Calculated properties

| crystal | case | functional | minimum adsorbate–surface O–Ir distance [angstrom] | minimum adsorbate–surface C–Ir distance [angstrom] | max. O-C bond length (adsorbate) [angstrom] | intra-adsorbate O–H bond length [angstrom] |
|---|---|---|---|---|---|---|
| COOH adsorbed on the (211) face of iridium already covered with 1.6 cyclopentadienyl ligands per square nanometer | 1.82 nm² surface supercell | rev-vdW-DF2 | 2.13 | 1.98 | 1.34 | 0.98 |